DFT results

crystal; case; method; N(E) within ~0.2 eV of EF [states/eV per atom]
Sc3Al; film with its surfaces parallel to the (111) planes, ~10 Å thick, outermost Sc replaced by Mg; LDA; 1.024